Simulation summary

Na4SrCaV8O24 [P422, no. 89]
functional: PBE
remark: doubtful: the cell isn't fully relaxed
ΔH_mix relative to Na2SrV4O12 (P4/nbm) and Na2CaV4O12 (P4/nbm): 0.678 meV per atom